AlInB4SbAs5 in Cm / HSE06 (remark: doubtful: it includes the strain energy of another functional's geometry) / enthalpy of mixing ΔH_mix from the Cm end members Al2B4SbAs5 and In2B4SbAs5: 16.40 meV per atom